Simulation summary

Hf$_4$Nb$_4$Mo (I4/mmm), uniaxial [100] strain of +1.2%
functional: optPBE-vdW
density of states within about 0.2 eV of the Fermi level: 1.477 states/eV per atom

K2PbSnGeTe4 (Cm)
functional: DFT (PBEsol)
theoretical smallest direct gap: 0.924 eV